DFT results

PBEsol+SOC gives Co<sub>4</sub>NiTa [F-43m] a net magnetization of 0.63 μ_B/atom.

HSE06 predicts that As<sub>2</sub>BaCrCu [I-4m2] has a net magnetization of 0.60 μ_B/atom.

optB88-vdW predicts that MoN2F4 [P-1] (at 4 GPa) has a net magnetization of 0.29 μ_B/atom.

TASK gives InMnNO [Pmc2<sub>1</sub>] (remark: not the ground state) a net magnetization of 1.25 μ_B/atom.

r2SCAN gives D019 Co<sub>3</sub>Mo [P6<sub>3</sub>/mmc] a net magnetization of 0.48 μ_B/atom.

BLYP predicts that rutile vanadium dioxide (at a pressure of 2.5 GPa) has a net magnetization of 0.33 μ_B/atom.

optB88-vdW gives CrN [P-62m] a net magnetization of 0.49 μ_B/atom.

LDA gives AlMnPdRu [F-43m] (remark: not the ground state) a net magnetization of 0.98 μ_B/atom.

vdW-DF2 predicts that AgRh<sub>2</sub>Ti<sub>3</sub> [P4/mmm] has a net magnetization of 0.16 μ_B/atom.

OFR2 gives AgNi<sub>2</sub>S<sub>4</sub>V [P-42m] (+1.2% [110] uniaxial strain) a net magnetization of 0.24 μ_B/atom.

PBEsol gives CoO<sub>3</sub>Ta [R-3] (cell parameters taken from CoVO<sub>3</sub>) a net magnetization of 0.40 μ_B/atom.

HISS predicts that F<sub>6</sub>NiZr [R-3] has a net magnetization of 0.25 μ_B/atom.

PBEsol predicts that IrSbV [F-43m] (at a pressure of 2.5 GPa) has a net magnetization of 0.33 μ_B/atom.

r²SCAN+rVV10 predicts that Ba<sub>2</sub>O<sub>4</sub>V [I4/mmm] has a net magnetization of 0.14 μ_B/atom.

GAM predicts that Ge<sub>2</sub>LaMnPd [I-4m2] (under biaxial strain of +2% in the (110) plane) has a net magnetization of 0.85 μ_B/atom.

LDA gives CaFe<sub>2</sub>Si<sub>2</sub> [I4/mmm] (+2% [100] uniaxial strain) a net magnetization of 0.53 μ_B/atom.

r2SCAN gives F<sub>6</sub>MnSn [P-1] (cell parameters taken from CuSnF<sub>6</sub>) a net magnetization of 0.62 μ_B/atom.

AM05 predicts that Fe<sub>2</sub>NiW [P4/mmm] (at a pressure of 5 GPa) has a net magnetization of 0.44 μ_B/atom.

When MnSi (P213) is measured, the saturation moment per atom is 0.2 μB (magnetization measurement). PBEsol predicts that FeSi-type manganese monosilicide has a net magnetization of 0.46 μ_B/atom.

HSE06 gives Ru<sub>2</sub>SiV [Fm-3m] (remark: not the ground state) a net magnetization of 0.25 μ_B/atom.

HISS gives BiMnRu<sub>2</sub> [Fm-3m] a net magnetization of 1.10 μ_B/atom.

PBEsol predicts that Ba2CrSbO6 [Fm-3m] (+0.75% biaxial strain in the (111) plane) has a net magnetization of 0.30 μ_B/atom.

HSE06 predicts that IrNiPtZr [Pmmm] has a net magnetization of 0.21 μ_B/atom.

PBEsol+U predicts that F<sub>6</sub>FeLa [Fm-3m] (biaxially strained by +1.6% in the (110) plane, cell otherwise fixed) has a net magnetization of 0.62 μ_B/atom.